Simulation summary

1. Ti–N bond cleavage in TiF3-NHTi(OH)3 (a cluster model of an oxidized titanium nitride surface) by HF2⁻ in aqueous solution, 3 further explicit waters, etchant at 1 mol/L, a path on which the metal first binds the new group: ωB97M-V/SMD//B3LYP-D4 (remark: this method missed its lab check; includes the metal's uptake of water; the metal may hold too few waters; forms with a further bridge, which can be much lower, were left out) G(reactant complex) − G(separated reactants) at 25 °C -82.7 kJ/mol, Gibbs free energy of the first transition state (Ti-F bond formation and H transfer) relative to the separated reactants at 25 °C -54.2 kJ/mol, relative Gibbs energy ΔG of the intermediate (bond uncleaved, incoming non-water group bound to the metal, 25 °C, separated reactants as zero) -113.3 kJ/mol, Gibbs free energy of TS2 (Ti–N bond cleavage) relative to the separated reactants at 25 °C -64.1 kJ/mol, ΔG of the product complex vs. separated reactants (25 °C) -205.3 kJ/mol
2. acidic Zr–O hydrolysis (cluster: ZrF3-OZr(OH)3, model for: ZrO2, etchant: aq. H3O⁺), 3 further explicit waters, etchant at 1 mol/L, hydrolysis: ωB97M-V/SMD//B3LYP-D4 (remark: this method missed its lab check; includes the metal's uptake of water; the metal may hold too few waters; forms with a further bridge, which can be much lower, were left out) G(reactant complex) − G(separated reactants) at 25 °C -127.5 kJ/mol
3. aqueous cleavage of the Si-C bond of SiH-CH2 at a corner of the cage Si4(CH2)6, whose other corners bear H (a cluster model of SiC) by acid hydrolysis with H3O⁺, 3 further explicit waters, etchant at 1 mol/L, dissociative path: ωB97M-V/C-PCM//B3LYP-D4 (remark: this method missed its lab check; probably too high, as the hydronium must stay beside the bond) G(reactant complex) − G(separated reactants) at 25 °C 48.1 kJ/mol, TS1 free energy relative to the separate reactants at 25 °C (3 H transfers) 168.3 kJ/mol, relative Gibbs free energy of Int1 (bond unbroken, 25 °C, separated reactants = 0) 155.7 kJ/mol, Gibbs free energy of the second intermediate (bond cleaved, nothing in its place) relative to the separated reactants at 25 °C 174.9 kJ/mol, ΔG of the product complex vs. separated reactants (25 °C) -26.3 kJ/mol
4. breaking of the Si-N bond of Si(SiH3)3-NHSiH3 by HF2⁻ in water (silicon-rich nitride cluster model), 3 further explicit waters, etchant at 1 mol/L, associative path: ωB97M-V/C-PCM//B3LYP-D4 (remark: this method missed its lab check) G(reactant complex) − G(separated reactants) at 25 °C 32.5 kJ/mol, Gibbs free energy of the first transition state (Si-F bond formation and H transfer) relative to the separated reactants at 25 °C 53.2 kJ/mol, Gibbs free energy change for forming the intermediate adduct from the separated reactants at 25 °C 20.2 kJ/mol, ΔG of the product complex vs. separated reactants (25 °C) -9.9 kJ/mol
5. V–O bond cleavage in VO(OH)2-OVO(OH)2 (a cluster model of V2O5) by HF in aqueous solution, 3 further explicit waters, etchant at 1 mol/L, a path on which the metal first binds the new group: ωB97M-V/C-PCM//B3LYP-D4 (remark: this method missed its lab check; includes the metal's uptake of water; the metal may hold too few waters; forms with a further bridge, which can be much lower, were left out) G(reactant complex) − G(separated reactants) at 25 °C 33.0 kJ/mol, relative Gibbs energy of intermediate 1 (bond intact, new group other than H2O on the metal center, 25 °C, separated reactants = 0) 6.7 kJ/mol, ΔG(separated reactants → TS2) at 25 °C (H transfer) 67.9 kJ/mol, relative Gibbs energy ΔG of INT2 (bond uncleaved, incoming non-water group bound to the metal, 25 °C, separated reactants as zero) 38.0 kJ/mol, ΔG‡ for V-O bond cleavage via TS3 measured from the separated reactants at 25 °C 51.1 kJ/mol
6. aqueous-phase Si-C oxidation of Si(OH)F2-CH2SiH3 (cluster model of either SiC or SiCO) by H2SO5, 3 further explicit waters, etchant at 1 mol/L, its parts already together, multistep oxidation: PBE0-D3(BJ)/SMD//B3LYP-D4 (remark: this method missed its lab check) G(reactant complex) − G(separated reactants) at 25 °C 16.4 kJ/mol, Gibbs free energy change for forming the intermediate adduct from the separated reactants at 25 °C 66.1 kJ/mol, free energy of the second transition state with respect to the isolated reactants, C–O bond making, Si–C bond breaking, O–O bond breaking and H transfer, 25 °C 118.7 kJ/mol, ΔG of the product complex vs. separated reactants (25 °C) -301.9 kJ/mol
7. Si–C bond cleavage in the SiC or SiCO cluster model SiF3-C(SiH3)3 by HF2⁻ in aqueous solution, 3 further explicit waters, etchant at 1 mol/L, associative path: r2SCAN-D4/SMD//B3LYP-D4 (remark: this method missed its lab check) G(reactant complex) − G(separated reactants) at 25 °C 31.8 kJ/mol, Gibbs free energy of the first intermediate (adduct) relative to the separated reactants at 25 °C -5.9 kJ/mol, G_rel of the second TS (H transfer and Si–F bond formation, 25 °C, zero at the isolated reactants) 1.9 kJ/mol, second-intermediate free energy referenced to the free reactants (adduct, 25 °C) -8.0 kJ/mol, relative free energy ΔG of the bond-cleaved intermediate Int3 bearing a new group on the centre at 25 °C (separated reactants taken as zero) 55.6 kJ/mol, ΔG of the product complex vs. separated reactants (25 °C) -120.5 kJ/mol
8. Si–N bond cleavage in the silicon nitride cluster model Si(NH2)F2-NHSiH3 by HF with HCl in aqueous solution, 3 further explicit waters, etchant at 1 mol/L, its parts already together, associative path: DLPNO-CCSD(T)/CBS//B3LYP-D4 plus ωB97M-V/SMD solvation (remark: this method missed its lab check) G(reactant complex) − G(separated reactants) at 25 °C 7.0 kJ/mol, ΔG_TS1 relative to the sum of the isolated reactants (Si–F bond making, T = 25 °C) 11.2 kJ/mol, Gibbs free energy of the first intermediate (adduct) relative to the separated reactants at 25 °C -48.6 kJ/mol, Gibbs free energy of TS2 (2 H transfers) relative to the separated reactants at 25 °C -37.7 kJ/mol, second-intermediate free energy referenced to the free reactants (adduct, 25 °C) -54.4 kJ/mol, ΔG(separated reactants → adduct IM3) at 25 °C -115.8 kJ/mol